Simulation summary

With r2SCAN+rVV10, we obtain for BeBrF (Pnma) an average volume per atom of 18.6 Å3/atom.
Calculations on K<sub>2</sub>NaSb (Fm-3m) with r2SCAN+rVV10 yield an average volume per atom of 35.2 Å3/atom.
With HSE06 hybrid DFT, we obtain for InAlSiSe4 (I-4) a computed band gap of 2.47 eV.
With r2SCAN meta-GGA, we obtain for LiAuSe<sub>2</sub> (C2/m) a magnetization M of 0.00 μ_B/atom.